DFT results

When Ta2Nb2Cr3 (P3m1, #156) is calculated with LDA (remark: doubtful: it includes the strain energy of another functional's geometry), the alloy formation enthalpy from the P6/mmm parent compounds Ta4Cr3 and Nb4Cr3 is -0.101 meV atom⁻¹. We ran MS-B86bl on TaNb3Cr3 (P6mm, #183) (remark: doubtful: it includes the strain energy of another functional's geometry) and found that its alloy formation enthalpy from the P6/mmm parent compounds Ta4Cr3 and Nb4Cr3 is -0.698 meV atom⁻¹.